[r2SCAN] Heusler ScPd₂Pb: near-Fermi-level density of states (DOS, window half-width ≈ 0.4 eV) = 0.462 states/eV per atom
[r2SCAN+D3(BJ)] Sn₃S₄Se₂ (space group C2/m, no. 12), two-dimensional structure, layer count 2: directionally averaged hole effective mass (harmonic mean) = 0.382 m0
[vdW-DF-cx] beta-Cr2N (space group P-31m), Ti substituting for Cr, 1 in 18: near-Fermi-level density of states (DOS, window half-width ≈ 0.4 eV) = 1.030 states/eV per atom
[EAM (force field)] FeCoPt₄Ni₆ (space group Immm, no. 71): cell volume per atom = 11.9 Å³ per atom
[HSE06] rutile vanadium dioxide (space group P4₂/mnm, no. 136): largest atomic spin magnetic moment = 1.028 Bohr magnetons
[SevenNet-0 (machine-learned potential)] Li₁₂As₂BiP (space group Imm2, no. 44): GH = 19.47 GPa, Young's modulus E in the Hill approximation = 49.60 GPa, ω_max(Γ) of the simulation cell = 433.0 cm⁻¹, energy of mixing ΔE_mix (reference states: Li₆AsBi and Li₆AsP, both in space group P6̄m2) = 1.044 meV per atom, Poisson's ratio (Hill) = 0.274, longitudinal wave velocity of the polycrystalline aggregate = 4.681 km/s
[HSE03] Cs2CaCl2I2 (space group I4/mmm), (100) surface, 10.8 Å film: calculated band gap = 4.54 eV
[r2SCAN] YCuIn₅ (space group P4/mmm, no. 123), neutral Y self-interstitial (Yᵢ), calculated in a cell of 28 atoms: largest displacement of a host atom = 0.671 angstrom
[PBEsol] Cu3Au-type NbIr₃, In at the Ir position (InIr), 1-in-24 replacement: near-Fermi-level density of states (DOS, window half-width ≈ 0.4 eV) = 0.417 states/eV per atom
[SevenNet-0 (machine-learned potential)] GeTiO₄ (space group Pmmm, no. 47): E_f = -2.35 eV atom⁻¹
[PBEsol] InAlGa₂P₂Sb₂ (space group P1, no. 1): directionally averaged hole effective mass (harmonic mean) = 0.150 m0, GH = 34.92 GPa, Young's modulus E in the Hill approximation = 88.47 GPa, ω_max(Γ) of the simulation cell = 407.7 cm⁻¹, energy of mixing ΔE_mix (reference states: InGa₃P₂Sb₂ and InAl₃P₂Sb₂, both in space group C2) = 1.003 meV per atom, Poisson's ratio (Hill) = 0.267
[r2SCAN+D3(BJ)] AgHg₂AlS₄ (space group Ama2, no. 40) (remark: doubtful: it includes the strain energy of another functional's geometry): E_f = -0.52 eV atom⁻¹
[r2SCAN] NiPd₂Sn₄ (space group P1, no. 1): cell volume per atom = 19.7 Å³ per atom
[r2SCAN] ZrTi₂VSi₈ (space group Amm2, no. 38), neutral missing Si atom (Va(Si)) (next to 4 Si, 2 Ti and 2 V), calculated in a cell of 36 atoms: near-Fermi-level density of states (DOS, window half-width ≈ 0.4 eV) = 0.301 states/eV per atom
[AM05] GeSiO₄ (space group P2₁/c, no. 14), (001) surface, slab thickness = 9.4 Å: electron affinity χ = 4.32 eV
[r2SCAN] Pt₂Ni₅Ga₂ (space group C2/m, no. 12), (110) surface, slab thickness = 10.1 Å: near-Fermi-level density of states (DOS, window half-width ≈ 0.2 eV) = 1.258 states/eV per atom
[PBEsol] Co2GeSi (space group R3), Zn substituting for Ge (site 2 of 2), 1 in 8: total spin magnetic moment of the cell = 1.916 Bohr magnetons, largest atomic spin magnetic moment = 0.300 Bohr magnetons
[PBEsol] Mg₄Co (space group C2/c, no. 15), (001) surface, slab thickness = 11.7 Å: nearest-neighbor distance averaged over all atoms = 2.503 angstrom, geometric slab thickness excluding atomic radii = 10.48 angstrom, shortest interatomic distance = 2.230 angstrom
[HSE06] V₂PdAg (space group C2/m, no. 12): cell volume per atom = 14.4 Å³ per atom
[r2SCAN] ilmenite NiTiO3 (space group R-3), Mo substituting for Ti, 7.14% Mo (remark: not the ground state; doubtful): calculated widest band gap in the vicinity of the Fermi level = 1.241 eV, calculated energy gap between occupied and unoccupied states = 0.498 eV
[r2SCAN] BaMnCoP₂ (space group I4̄m2, no. 119): near-Fermi-level density of states (DOS, window half-width ≈ 0.2 eV) = 0.538 states/eV per atom
[MACE-MPA-0 (machine-learned potential)] Ca₃SiO (space group Imma, no. 74), P at the O position (PO), 1-in-6 replacement: ΔE_sub = 5.48 eV
[r2SCAN+SOC] TiNbGaAl (space group Pmmm, no. 47): near-Fermi-level density of states (DOS, window half-width ≈ 0.4 eV) = 0.518 states/eV per atom
[TM] PbSe₂ (lead diselenide) (space group I4/mcm, no. 140), vanadium at the Pb position, V doping level: 25% (remark: doubtful: the moment doesn't fit the electron count, so bands are partly filled on this k-mesh): total spin magnetic moment of the cell = 2.704 Bohr magnetons, largest atomic spin magnetic moment = 2.218 Bohr magnetons
[HSE06] Ta₄AlSi (space group P4/mcc, no. 124), W at the Ta position (WTa), 1-in-16 replacement: near-Fermi-level density of states (DOS, window half-width ≈ 0.4 eV) = 0.446 states/eV per atom
[r2SCAN+SOC] SrTl3 (space group Pm-3m): near-Fermi-level density of states (DOS, window half-width ≈ 0.2 eV) = 0.524 states/eV per atom, average band velocity magnitude at EF = 7.123 10⁵ m/s
[r2SCAN] ErPdBi (space group F4̄3m, no. 216): magnetic moment = 0.96 μB/atom
[LAK] SnSi₃O₈ (space group P4̄m2, no. 115) (remark: doubtful): directionally averaged hole effective mass (harmonic mean) = 2.318 m0
[PBEsol] LuCuIn (space group P6̄2m, no. 189): E_f = -0.42 eV atom⁻¹
[r2SCAN] Mg5Zn3 (space group P63/mcm), Sn substituting for Zn, 1 in 12: lattice parameter along the a axis = 8.048 angstrom, c-axis lattice parameter = 5.566 angstrom, mean dopant-site bond length (CN = 11) = 3.026 angstrom, volume change per atom = 2.125 %
[r2SCAN] Rb₃Ag₃As₂ (space group R3̄m, no. 166) (remark: doubtful): directionally averaged hole effective mass (harmonic mean) = 0.892 m0
[BEEF-vdW] EuHg (space group Pm3̄m, no. 221), (110) surface, slab thickness = 10.7 Å: calculated band gap = 0.00 eV